formula	theory	result
Mg$_2$Ge (110) (Fm-3m) with a GaN (110) (F-43m) overlayer	r2SCAN+rVV10 with HSE06 band edges	valence band step from Mg$_2$Ge to GaN -2.56 eV; conduction band step from Mg$_2$Ge to GaN 0.02 eV
LaSi/InAlAs$_2$ (110)	DFT (r2SCAN)	interfacial energy -0.53 J/m²